Calculated properties

crystal	symmetry	method	formation enthalpy [eV per atom]
NiMo2O6	Pbcn	r2SCAN+U	-1.78